Computed values

Li₂HfWO₆ (Pc) / r2SCAN meta-GGA / crystallographic density Dx 7.17 g cm⁻³ / ΔE vs. competing phases 95 meV per atom / cohesive energy (E_coh) 6.19 eV atom⁻¹
CaLu₇Bi₈O₃₂ (P1) / B3LYP / crystallographic density Dx 9.08 g cm⁻³